Simulation summary

We ran PET-OMat-S (machine-learned potential) on Sn substituting for Te in rock-salt PbTe (Fm-3m) (1 in 16) and found that its substitution energy E_sub is 1.9 eV.

When W_Co (12-fold site) in Co2Al5 (P6_3/mmc) (on 1 of 8 sublattice sites) is calculated with SevenNet-l3i5 (machine-learned potential), the substitution energy E_sub is 1.3 eV.

When P_N (next to 2 Ge and 2 Si) in SnGe2Si3N8 (Imm2) (on 1 of 16 sublattice sites) is calculated with MACE-MPA-0 (machine-learned potential), the substitution energy E_sub is 3.6 eV.

When Fe_Mg in MgC2 (P4_2/mnm) (on 1 of 16 sublattice sites) is calculated with HSE06 (remark: doubtful: it includes the strain energy of another functional's geometry), the substitution energy E_sub is 2.3 eV.

When Ti_V in V2WFe (Fm-3m) (on 1 of 16 sublattice sites) is calculated with PET-OMat-S (machine-learned potential), the substitution energy E_sub is -0.2 eV.

When Sn_Ge in GeSe2 (I-42d) (on 1 of 10 sublattice sites) is calculated with HSE06 (remark: doubtful: it includes the strain energy of another functional's geometry), the substitution energy E_sub is -0.2 eV.

We ran PBEsol on Al_Ga in YAu2Ga2 (I4/mmm) (on 1 of 10 sublattice sites) and found that its substitution energy E_sub is -0.3 eV.

We ran PBEsol on W substituting for Nb (site 2 of 2) in Ti5Nb3CN7 (Cm) (1 in 6) and found that its substitution energy E_sub is 1.8 eV.

When O_N (site 2 of 3) in Hf4Zr2CN5 (C2/m) (on 1 of 15 sublattice sites) is calculated with HSE06, the substitution energy E_sub is -1.2 eV.

When Se_S in BH3S (Pmc2_1) (on 1 of 12 sublattice sites) is calculated with PET-OMAD-S+D3(BJ) (machine-learned potential), the substitution energy E_sub is 0.8 eV.

When Al_Zn (next to 3 In and 6 La) in LaZnIn (P31m) (on 1 of 9 sublattice sites) is calculated with r2SCAN, the substitution energy E_sub is 0.0 eV.

We ran PBEsol on Au substituting for Fe in Fe3CoSi4 (R3) (1 in 12) and found that its substitution energy E_sub is 2.2 eV.

We ran LDA on Al_Si in B20 NiSi (on 1 of 16 sublattice sites) (remark: doubtful: it includes the strain energy of another functional's geometry) and found that its substitution energy E_sub is -1.1 eV.

We ran HSE06 on C_B (site 2 of 6) in Na3B20 (P2/m) (on 1 of 40 sublattice sites) and found that its substitution energy E_sub is -0.9 eV.

When Hg_Zn in Ag2ZnSiO4 (Pc) (on 1 of 4 sublattice sites) is calculated with r²SCAN+rVV10, the substitution energy E_sub is 3.1 eV.

We ran PBEsol on S_Te in La5InTe4 (I4/m) (on 1 of 16 sublattice sites) and found that its substitution energy E_sub is -0.8 eV.

We ran r2SCAN on vanadium incorporated on the W sublattice in WRh3 (P6_3/mmc) (on 1 of 6 sublattice sites) and found that its substitution energy E_sub is -0.6 eV.

We ran LDA on P_Se in Cd3Se2Te (Imm2) (on 1 of 10 sublattice sites) (remark: doubtful: it includes the strain energy of another functional's geometry) and found that its substitution energy E_sub is 1.9 eV.

When As_W in BaWO4 (C2/c) (on 1 of 4 sublattice sites) is calculated with r²SCAN+rVV10, the substitution energy E_sub is 5.9 eV.

When Sr_Ba (site 2 of 2) in Ba2NiP (R3m) (on 1 of 14 sublattice sites) is calculated with r2SCAN, the substitution energy E_sub is 0.0 eV.

When Si substituting for P (next to 4 In) in InGaP2 (P-4m2) (1 in 12) is calculated with PET-OMAD-S (machine-learned potential), the substitution energy E_sub is 1.5 eV.

When Na_Ag in hcp Ag (P6_3/mmc) (on 1 of 36 sublattice sites) is calculated with mBEEF (remark: doubtful: it includes the strain energy of another functional's geometry), the substitution energy E_sub is -0.2 eV.

We ran SevenNet-0 (machine-learned potential) on Sc_Ba in LiBaP (P-6m2) (on 1 of 8 sublattice sites) and found that its substitution energy E_sub is 1.2 eV.

We ran PBEsol on Mo_Nb in HfNb2C3 (P-3m1) (on 1 of 8 sublattice sites) and found that its substitution energy E_sub is 1.4 eV.

When Mn substituting for Fe in Ba2FeTaO6 (Fm-3m) (1 in 4) is calculated with r²SCAN+rVV10 (remark: not the ground state), the substitution energy E_sub is -0.9 eV.

We ran PET-OMAD-S (machine-learned potential) on Sb substituting for Zn (site 3 of 7) in MgZn7S7Te (P1) (1 in 14) and found that its substitution energy E_sub is 2.5 eV.

We ran PET-OMat-S (machine-learned potential) on Ag_Cu in Cu3N (Pm-3m) (on 1 of 24 sublattice sites) and found that its substitution energy E_sub is 0.7 eV.

We ran SevenNet-0 (machine-learned potential) on Sn_In in InAl4AsSb4 (R3m) (on 1 of 4 sublattice sites) and found that its substitution energy E_sub is 0.3 eV.

When N_O (next to 1 Cd and 3 Zn) in Mg2CdZnO4 (P3m1) (on 1 of 16 sublattice sites) is calculated with r2SCAN, the substitution energy E_sub is 4.7 eV.

We ran r2SCAN on Mg_Ga (site 1 of 4) in Ga6P2As3Sb (Pmm2) (on 1 of 12 sublattice sites) (remark: doubtful) and found that its substitution energy E_sub is 0.3 eV.

We ran r2SCAN on Cd_In in Mg2RuIn (P6_3/mmc) (on 1 of 8 sublattice sites) and found that its substitution energy E_sub is 0.7 eV.

When Zn_Ag in AuAgF5 (C2/c) (on 1 of 4 sublattice sites) is calculated with rev-vdW-DF2, the substitution energy E_sub is -3.2 eV.